Computed values

Task: estimate the DFT-PBEsol result for Ag substituting for Rh in TaNbMoRh in F-43m (1 in 8).
Answer: energy of substitution 1.9 eV

Task: estimate the DFT-PBEsol result for a Zr dopant on a Ti site (next to 4 Pt, 4 Ti and 4 Zn) in Ti<sub>3</sub>Pt<sub>2</sub>Zn in Pmma, orthorhombic (1 of 12 replaced).
Answer: energy of substitution 0.3 eV

Q: What does r2SCAN+rVV10 give for a Cd dopant on a Ga site (site 3 of 5) in Ga<sub>5</sub>P<sub>4</sub>Sb in Cm, monoclinic (1 of 15 replaced)?
A: The energy of substitution is 1.0 eV.

Q: What does DFT-r2SCAN give for a La dopant on a Ba site (12-fold site) in Ba<sub>4</sub>As in R-3m, rhombohedral (1 of 28 replaced)?
A: The energy of substitution is 1.2 eV.

Q: What does r2SCAN+D3(BJ) give for a Pb dopant on a Ga site in In<sub>3</sub>GaSe<sub>4</sub> in P3m1, trigonal (1 of 4 replaced)?
A: The energy of substitution is 1.2 eV.

Q: What does DFT-PBEsol give for Ge substituting for P (site 2 of 2) in BaH2SiP4O14 in P-1 (1 in 8)?
A: The energy of substitution is 5.0 eV.

Task: estimate the DFT-HSE06 result for a Fe dopant on a Ru site in RuIr<sub>2</sub>Cu<sub>2</sub>Al<sub>4</sub> in C2, monoclinic (1 of 4 replaced).
Answer: energy of substitution -0.7 eV

Q: What does DFT-r2SCAN give for a Mn dopant on a Mo site in cubic perovskite BaMoO<sub>3</sub> (1 of 8 replaced) (remark: doubtful)?
A: The energy of substitution is -0.8 eV.

Q: What does OFR2 give for a Pb dopant on an In site (site 1 of 2) in In<sub>2</sub>Ga<sub>2</sub>SeTe<sub>3</sub> in P3m1, trigonal (1 of 8 replaced) (remark: doubtful: it includes the strain energy of another functional's geometry)?
A: The energy of substitution is 1.0 eV.

Task: estimate the DFT-HSE06 result for a Rh dopant on a Pt site in L12 TiPt<sub>3</sub> (1 of 24 replaced) (remark: doubtful: it includes the strain energy of another functional's geometry).
Answer: energy of substitution -0.2 eV

Task: estimate the vdW-DF3-opt1 result for As substituting for Si in Zr5Sn3Si in P63/mcm (1 in 4) (remark: doubtful: it includes the strain energy of another functional's geometry).
Answer: energy of substitution -0.7 eV

Task: estimate the r2SCAN+D3(BJ) result for a Se dopant on a Si site in orthorhombic SiS<sub>2</sub> in Ibam, orthorhombic (1 of 12 replaced).
Answer: energy of substitution 4.1 eV